formula & space group & case & theory & remark & result \\
\hline
Ti₂WC₂Si & No. 156 & - & HSE06 & - & electronic density of states near the Fermi level (within about 0.4 eV) 0.307 states/eV per atom \\
WAlS4 & Cmmm & - & PBEsol & - & electronic density of states near the Fermi level (within about 0.4 eV) 0.530 states/eV per atom; maximum zone-centre vibrational frequency of the computational cell 465.4 cm^-1 \\
Pt3Cu & P4/mmm & - & HISS & - & electronic density of states near the Fermi level (within about 0.4 eV) 0.788 states/eV per atom \\
Sr3Ca3Pt3Ag2Au & C2 & - & r2SCAN & - & electronic density of states near the Fermi level (within about 0.4 eV) 0.383 states/eV per atom \\
Ca₂LaAlO & No. 123 & - & r2SCAN & - & electronic density of states near the Fermi level (within about 0.4 eV) 0.260 states/eV per atom \\
α-zirconium & - & - & HISS & - & electronic density of states near the Fermi level (within about 0.4 eV) 0.623 states/eV per atom \\
Co₂CuAl & No. 69 & - & HISS & doubtful: the cell isn't fully relaxed & electronic density of states near the Fermi level (within about 0.4 eV) 0.284 states/eV per atom; spin polarization near the Fermi level -10.68 %; maximum local spin moment 1.875 μB \\
Ta₃GaB₃ & No. 44 & - & GAM & doubtful: it relaxed to a cell whose proportions differ from the given one's by over 8% & electronic density of states near the Fermi level (within about 0.4 eV) 0.354 states/eV per atom; formation energy referenced to the Immm phases of Ta₃B₄ and Ta₃Ga₄ 271.1 meV/atom \\
Y₂Ag₂Te & No. 38 & - & r2SCAN & - & electronic density of states near the Fermi level (within about 0.4 eV) 0.795 states/eV per atom \\
Nb₃CoIr₂Al₆ & No. 65 & - & OFR2 & - & electronic density of states near the Fermi level (within about 0.4 eV) 0.363 states/eV per atom \\
Ba₂PtCuSb₂ & No. 38 & - & PBEsol & - & electronic density of states near the Fermi level (within about 0.4 eV) 0.446 states/eV per atom \\
Ta₂Pt & No. 129 & - & r2SCAN+SOC & - & electronic density of states near the Fermi level (within about 0.4 eV) 0.752 states/eV per atom \\
LiSn & No. 10 & - & HSE06 & - & electronic density of states near the Fermi level (within about 0.4 eV) 0.246 states/eV per atom \\
CdPbGePAs & P1 & - & PBEsol & - & electronic density of states near the Fermi level (within about 0.4 eV) 0.173 states/eV per atom; maximum zone-centre vibrational frequency of the computational cell 304.6 cm^-1 \\
Pd₄Se₃S₅ & No. 156 & - & r2SCAN+D3(BJ) & - & electronic density of states near the Fermi level (within about 0.4 eV) 0.331 states/eV per atom; maximum zone-centre vibrational frequency of the computational cell 319.0 cm^-1; formation energy referenced to the P3̄m1 phases of PdSe₂ and PdS₂ 4.001 meV/atom \\
Nb6TeSe & Pm-3 & - & PBEsol & - & electronic density of states near the Fermi level (within about 0.4 eV) 0.560 states/eV per atom; modulus of rigidity (Hill average) 88.19 GPa; modulus of elasticity (Hill average) 227.8 GPa; maximum zone-centre vibrational frequency of the computational cell 279.4 cm^-1; formation energy referenced to the Pm3̄n phases of Nb₃Te and Nb₃Se 17.12 meV/atom; Poisson's ratio (Hill) 0.291 \\
Rh₄Ni₂AlIn₅ & No. 139 & constrained to the Co₄Ni₂AlIn₅ lattice & PBEsol & - & electronic density of states near the Fermi level (within about 0.4 eV) 0.384 states/eV per atom \\
Hf₂Nb₃Mo & No. 65 & - & r2SCAN & - & electronic density of states near the Fermi level (within about 0.4 eV) 1.072 states/eV per atom; maximum zone-centre vibrational frequency of the computational cell 211.2 cm^-1; formation energy referenced to the Cmmm phases of Hf₅Mo and Nb₅Mo 44.12 meV/atom \\
NbW₂Mo₉ & No. 71 & under biaxial strain of +1.5% in the (010) plane & r2SCAN+SOC & - & electronic density of states near the Fermi level (within about 0.4 eV) 0.537 states/eV per atom; mean in-plane stress σ_∥ (positive = tensile) 6.353 GPa \\
Zr2Ge & P4/nmm & - & HSE12s & - & electronic density of states near the Fermi level (within about 0.4 eV) 0.606 states/eV per atom \\
TiTaWAl & No. 99 & - & TM & - & electronic density of states near the Fermi level (within about 0.4 eV) 0.563 states/eV per atom \\
CrIrAu₂ & No. 123 & - & PBEsol & - & electronic density of states near the Fermi level (within about 0.4 eV) 0.899 states/eV per atom; spin polarization near the Fermi level 74.96 %; maximum zone-centre vibrational frequency of the computational cell 221.5 cm^-1; maximum local spin moment 3.112 μB; formation energy referenced to the Pm3̄m phases of CrIr₃ and CrAu₃ 231.0 meV/atom \\
Fe₂IrAl₃ & No. 123 & - & PBEsol & - & electronic density of states near the Fermi level (within about 0.4 eV) 0.758 states/eV per atom; spin polarization near the Fermi level -47.26 %; maximum local spin moment 0.591 μB \\
HfTa₂C₂ & No. 12 & - & r2SCAN & - & electronic density of states near the Fermi level (within about 0.4 eV) 0.295 states/eV per atom; maximum zone-centre vibrational frequency of the computational cell 714.5 cm^-1 \\